Q: What does r2SCAN+rVV10 give for a surface Ti atom (bonded to 8 Si, and to N of the adsorbate; 0.2 Å above the adsorbate-free surface's top heavy atom; one of 2 alike) beside intact adsorbed Hf(NEtMe)4 on pristine C54 TiSi₂(001) (surface concentration Γ = 0.64 nm⁻²) (remark: the thin slab distorts; the surface is metastable, as it has a lower form)?
A: The shortest Ti-Si bond distance is 2.64 angstrom, the longest Ti–Si bond is 3.02 angstrom and the interatomic distance of the Ti-N bond (substrate to adsorbate) is 2.13 angstrom.